Simulation summary

Compound	Symmetry	Method	Result
Pd$_2$SbSn	Pbcm	DFT-r2SCAN	average QTAIM charge of Pd -0.52 e; average QTAIM charge of Sn 0.64 e; average QTAIM charge of Sb 0.40 e
MgZnCo4S8	F-43m	DFT-r2SCAN	bulk modulus B$_0$ 111 GPa
Pd$_4$Zn$_5$Zr	P4/mmm	DFT-r2SCAN	ε$_2$^inter(3 eV) 8.7; ε$_2$^inter(5 eV) 6.6
InMnNiPt	F$\bar{4}$3m	r2SCAN + SOC	μ₀M_spin 0.89 T
tetradymite (Bi$_{14}$S$_8$Te$_{13}$)	-	r2SCAN+rVV10	closest Bi–S contact distance 2.74 angstrom; closest Bi–Te contact distance 3.01 angstrom
GaNbNiRu	I$\bar{4}$m2	DFT-r2SCAN	plasma frequency 1.59 eV; rms Fermi velocity ⟨v_F²⟩^(1/2) 3.04 ×10⁵ m/s; figure of merit ρ$_{0λ}$ 69.7 ×10⁻¹⁶ Ω m²; minimum plasma frequency 1.52 eV; plasma frequency along the direction where it is highest 1.73 eV; ρλ product along the best axis 48.7 ×10⁻¹⁶ Ω m²
B$_2$CdHfO$_6$	R$\bar{3}$	DFT-r2SCAN	4d-projected electron count per Cd site in the occupied bands 10; occupied Cd 4d band centre relative to the VBM -6.08 eV; 5d-projected electron count per Hf site in the occupied bands 1.6; occupied Hf 5d band centre relative to the VBM -3.83 eV; 2p-projected electron count per B site in the occupied bands 1.0; occupied B 2p band centre relative to the VBM -4.59 eV
LaO$_4$P	Pnma	DFT-r2SCAN	5d-projected electron count per La site in the occupied bands 1.0; occupied La 5d band centre relative to the VBM -3.31 eV; 4f-projected electron count per La site in the occupied bands 0.2; occupied La 4f band centre relative to the VBM -2.17 eV; 3p-projected electron count per P site in the occupied bands 1.0; occupied P 3p band centre relative to the VBM -4.90 eV